PET-OMat-S (machine-learned potential) predicts that TiAgZn2 (Fm-3m) has an average volume per atom of 15.7 A^3/atom.

PET-MAD-S 1.6 (machine-learned potential) predicts that InB3As2Sb2 (R3m) has an average volume per atom of 19.2 A^3/atom.

DFT (r2SCAN) predicts that Ta6O (C2/m) (at p = 20 GPa) has an average volume per atom of 15.1 A^3/atom.

DFT (PBEsol) gives TaZrCrRu (P4mm) an average volume per atom of 15.7 A^3/atom.